Crystal & Space group & Theory & Lowest ω$_{opt}$(Γ) (< 0 if imaginary) [cm^-1] \\
\hline
orthorhombic Mg$_{4}$CuSe$_{5}$ & No. 71 & MACE-MPA-0 (machine-learned potential) & 37.75 \\